Calculated properties

1. alumina (space group R-3c, No. 167), diffusion of the C_O-Vac_O complex, corundum, -2 charge state: r²SCAN (remark: only the highest hops were relaxed with spin polarisation) migration energy barrier E_mig (for transport at least along [2 -2 1]) 4.79 eV
2. cinnabar (mercury sulfide), vacancy-mediated Hg self-diffusion, ion charge: 2, path: the easiest: HSE06 on a learned potential's paths migration barrier 0.60 eV
3. aluminum nitride (space group P6₃mc, No. 186), interstitial Cr diffusion, wurtzite, neutral: r²SCAN (remark: only the highest hops were relaxed with spin polarisation; At the saddle of hop 1, ⟨S²⟩ is above 1, so a quintet or higher spin is mixed in too; At the saddle of hop 1 the triplet is lower still, by 0.20 eV, so the defect may change its spin there; Yamaguchi's spin projection, with the triplet's ⟨S²⟩ of 2.65, would put the pure singlet at the saddle of hop 1 at roughly 2.3 eV; If the spin changes on the way, to 4 unpaired electrons, the barrier in r2SCAN could be as low as 1.31 eV; If the spin changes on the way, to 2 unpaired electrons, the barrier in r2SCAN in the smaller cell could be as low as 1.58 eV) migration energy barrier E_mig (for transport at least along [0 1 0]) 1.97 eV
4. silicon carbide (space group P6₃mc, No. 186), diffusion of the Bi_Si-Vac_Si complex, 4H, +1 charge state, unpaired electrons: 2: r²SCAN migration energy in the (0 0 1) plane 6.50 eV, three-dimensional diffusion barrier (upper limit) 7.23 eV
5. Nb₅O₉Sr₂ (space group P4/mmm, No. 123), vacancy-mediated O self-diffusion, path: the easiest: r2SCAN on a learned potential's paths migration barrier 1.21 eV
6. C (space group Fd-3m), Cl migration by the interstitial mechanism, diamond-cubic, charge -1: r²SCAN (remark: only the highest hops were relaxed with spin polarisation) migration energy barrier E_mig (for transport at least along [0 1 0]) 2.38 eV
7. zirconium silicate (space group I4₁/amd, No. 141), diffusion of the F_O-Vac_O complex, zircon-type, +1 charge state: r²SCAN (remark: only the highest hops were relaxed with spin polarisation) migration energy barrier E_mig (for transport at least along [0 1 0]) 4.12 eV
8. silicon (space group Fd-3m, No. 227), interstitial W diffusion, diamond-cubic, neutral: r²SCAN (remark: only the highest hops were relaxed with spin polarisation; At the saddle of hop 1 the triplet is lower still, by 0.14 eV, so the defect may change its spin there; Yamaguchi's spin projection, with the triplet's ⟨S²⟩ of 2.16, would put the pure singlet at the saddle of hop 1 at roughly 2.6 eV; If the spin changes on the way, to 2 unpaired electrons, the barrier in r2SCAN could be as low as 2.33 eV) migration energy barrier E_mig (for transport at least along [0 1 1]) 2.47 eV